r2SCAN run on monoclinic ZrCu₂Ba₂S₅ [C2/m, No. 12], T/K = 300 finished: phononic part of the thermal conductivity = 2.1 W m-1 K-1, lattice thermal conductivity without isotope scattering = 2.1 W m-1 K-1, κ_ph with boundary scattering for 100 nm grains = 1.6 W m-1 K-1, lattice heat diffusivity = 1.2 mm²/s, heat capacity at constant volume (C_v) = 1.73 MJ/(m³ K), specific-heat-weighted anharmonic phonon linewidth in percent of frequency = 4.1
r2SCAN run on hexagonal GaScO₃ [P6₃cm, No. 185] finished: largest linear electro-optic coefficient = 1.41 pm/V, largest EO figure of merit n³r = 11.8 pm/V, largest n³r divided by the dielectric constant along the field = 0.76 pm/V
r2SCAN run on fluorite-type LuH2 [Fm-3m] finished: phonon energy at which the cumulative resistivity at 77 K reaches 50% of its total = 15 meV
HSE06 + spin-orbit coupling run on tetragonal ordered AgGa₀.₅Al₀.₅Se₂ [I4̄, No. 82], n-type carriers finished: absolute Seebeck coefficient S(T = 300 K) at doping level N = 1e+18 cm⁻³ = -253 μV K⁻¹, absolute Seebeck coefficient S(T = 300 K) at doping level N = 1e+19 cm⁻³ = -92 μV K⁻¹, absolute Seebeck coefficient S(T = 300 K) at doping level N = 1e+20 cm⁻³ = -25 μV K⁻¹